| Formula | Symmetry | System | Theory | Remark | Result |
|---|---|---|---|---|---|
| As2 Ga3 N1 | #156 | - | r2SCAN | without LO-TO splitting | maximum zone-center phonon frequency (no LO-TO splitting) 621 1/cm |
| Pt1 Sr1 Te1 | #109 | - | PET-OMat-S (machine-learned potential) | without LO-TO splitting | maximum zone-center phonon frequency (no LO-TO splitting) 166 1/cm |
| Te1 Y2 Zn2 | #187 | - | PBEsol | - | frequency of the lowest Γ-point optical mode (negative values denote imaginary frequencies) 98.08 1/cm; 300 K lattice-scattering resistivity in the basal plane 46.23 micro-ohm cm; phonon-limited resistivity along the c axis at room temperature 97.30 micro-ohm cm; electron-phonon coupling strength λ 0.316; electronic mean free path ℓ at room temperature 6.003 nm |
| ordered In0.75Al0.25Sb0.5As0.5 | #25 | - | r²SCANh | - | mixing energy relative to In3AlAs4 and In3AlSb4 in the Pmm2 structure 26.71 meV/atom |
| LaScS2 | R3m | on the lattice of LaYS2 | rSCAN | - | near-Fermi-level density of states (DOS, window half-width ≈ 0.2 eV) 0.335 states/eV per atom |
| Al1 Ca1 O6 Sr1 Ta1 | #216 | - | LDA | - | frequency of the highest optical mode at Γ in the computed cell 915.0 1/cm |
| MnFe2Ni | I4/mmm | +2% biaxial strain in the (001) plane, other dimensions held | LDA | doubtful | near-Fermi-level density of states (DOS, window half-width ≈ 0.2 eV) 1.156 states/eV per atom; average Fermi velocity 2.296 10⁵ m/s; spin polarisation near the Fermi level -27.89 %; maximum site-projected spin moment 2.014 μ_B |
| Cl1 In1 La2 S4 | #12 | - | WC | - | enthalpy of formation -1.78 eV per atom |